First-principles data

[CCSD(T)//ωB97X-D3(BJ)] gaseous W(NH2)2, name: diamidotungsten (remark: not checked against measurements): first VDE of the corresponding monoanion = 0.87 eV
[B2GP-PLYP-D3(BJ)//ωB97X-D3(BJ)] gaseous RhI3, name: rhodium triiodide (remark: not checked against measurements; a ground state's spin is unsure; not a one-electron transition, so may not be a spectrum's first strong band; probably a little low, as the bonds to iodine come out too short): first VDE of the corresponding monoanion = 4.05 eV
[r2SCAN-D4//ωB97X-D3(BJ)] gaseous SiH2Cl2, name: dichlorosilane (DCS) (remark: not checked against measurements): first VDE of the corresponding monoanion = 2.60 eV
[B2GP-PLYP-D3(BJ)//ωB97X-D3(BJ)] gaseous Pt(OH)2, name: dihydroxoplatinum (remark: not checked against measurements): first VDE of the corresponding monoanion = 2.84 eV